Calculated properties

With RPBE//rev-vdW-DF2, we obtain for the reaction Ru(C2H5)Cp(CO)2* → Ru(C2H5)Cp(CO)* + CO* on Ru(10-15) precovered with 4.1 C2H5 per nm² (1.69 nm² of surface per periodic cell) (remark: any barrier to entering the layer is left out) a transition-state energy relative to the gas-phase reactant of 1.34 eV.